Simulation summary

Compound & Space group & Case & Theory & Remark & Result \\
\hline
ScAsSe2S & #62 & - & evGW0 from r2SCAN & - & least direct gap by evGW0 2.33 eV \\
SnTe4 (tin telluride) & #166 & (01-15) surface & r2SCAN+rVV10 & - & work function 4.65 eV \\
IrSn intermetallic & #189 & (10-11) surface & r2SCAN & - & surface energy 1.45 J/m2 \\
Sr2Mn2BiSbH2 & P4mm & (103) surface & r2SCAN & may be polar & surface energy 0.71 J/m2 \\
RbTiO(NO3)3 & #14 & - & r2SCAN+rVV10 & - & bulk modulus 18 GPa \\
NaLiSn2Te3 (sodium lithium tin telluride) & #186 & - & r2SCANh & - & calculated least direct gap 1.53 eV; density 5.13 g/cm³ \\
Cd2Sn2GeTe3Se2 & #160 & - & r2SCAN, on the structure from r2SCANh, of the electrons alone, at long wavelengths & - & refractive index in r2SCAN 4.060; birefringence in r2SCAN 0.922 \\
Cu3In3Se2S4 & #115 & temperature: 300 & r2SCAN & - & lattice thermal conductivity along c at 300 K by the Boltzmann equation in r2SCAN 5.59 W/(m K) \\
RbCuHfS3 (rubidium copper hafnium sulfide) & #63 & temperature: 900, bands: hse06, carriers: electrons, doping: 19 & phonons at Γ and the response to a field (r2SCAN) & - & static permittivity, as AMSET was given it 26.9; polar phonon's effective energy 26 meV \\
Y2AsN & #166 & - & r2SCAN & - & net moment 0.00 μB/atom \\
scheelite-type rubidium pertechnetate & - & - & r2SCAN & - & shear modulus 10 GPa; Young's modulus 26 GPa \\
(111)-oriented langbeinite sulfate of potash magnesia surface & - & - & r2SCAN & - & surface energy 0.74 J/m2 \\
CuPd3O4 (copper palladium oxide) & #53 & (121) surface & r2SCAN+rVV10 & - & work function 5.34 eV \\
Li3PbBi3ZnCl16 & #81 & - & r2SCAN & - & net moment 0.00 μB/atom \\
La2Cu2O5 (lanthanum copper oxide) & #2 & - & r2SCAN+U & - & density 6.91 g/cm³; energy above competing phases 26 meV/atom \\
Cs2Cu2GeSe4 & Ibam & (010) surface & r2SCAN & - & surface energy 0.18 J/m2 \\
PaFeBi intermetallic & #216 & - & r2SCAN & - & net moment 0.00 μB/atom \\
antiperovskite Mn3HgN & Pm-3m & j: 1.2, double counting: fixed, bands: r2scan, kelvin: 600 & r2SCAN+DMFT at 600 K with J = 1.2 eV and a fixed double counting & - & resistivity's change with a tenth of the assumed scattering rate 1 %; paramagnet's power factor at 600 K by DMFT 0.0 μW/(cm K²); paramagnet's electronic thermal conductivity at 600 K by DMFT 6.7 W/(m K) \\
delafossite silver aluminium oxide & #166 & - & HSE06 & - & calculated least direct gap 4.15 eV \\
Bi7Te (bismuth telluride) & #164 & - & r2SCAN+rVV10 & - & energy of formation -0.06 eV/atom \\
LaLuWB6 (lanthanum lutetium tungsten boride) & #55 & - & r2SCAN & - & volume 11.3 Å³/atom \\
Cs4Si4Te3Se7 & Cc & - & r2SCAN+rVV10 & - & shear modulus 4 GPa; Young's modulus 12 GPa \\
pyrochlore Pb4Ru4O13 & - & - & r2SCAN & - & energy of formation -1.26 eV/atom \\
sodium orthotantalate & #15 & - & r2SCAN+rVV10 & - & volume 11.8 Å³/atom \\